Simulation summary

When HfRuTi2N4 [P4mm] (on the lattice of HfZrTi2N4) is calculated with r2SCAN+SOC, the theoretical VBM–CBM gap is 0.00 eV.